Computed values

| formula | space group | functional | result |
|---|---|---|---|
| PTeY | Pnma | r2SCAN meta-GGA | E_above_hull 67 meV/atom; cohesive energy 4.56 eV/atom; theoretical density 5.50 g/cc; formation energy per atom including spin-orbit coupling -1.298 eV/atom |
| MnSbTi | P4/nmm | r2SCAN meta-GGA | density of states at the Fermi level with spin-orbit coupling 0.43 per eV per atom |
| SbSnTe4 | C2/m | r2SCAN+rVV10 | ε″ (interband, 0.5 eV) 54; ε″ (interband, 0.75 eV) 56; ε″ (interband, 1 eV) 36; ε″ (interband, 1.25 eV) 32; ε″ (interband, 1.5 eV) 20; ε″ (interband, 2 eV) 13 |
| Au7Sn3Y3 | P63/m | r2SCAN meta-GGA | real part ε_1 of the complex permittivity for 633 nm light -4.3; imaginary part of the dielectric function at 633 nm 19 |